According to r2SCAN+rVV10, Ta2W (Fmmm, No. 69) has a density of states within about 0.2 eV of the Fermi level of 0.868 states/eV per atom and a mean Fermi velocity of 5.873 10⁵ m/s.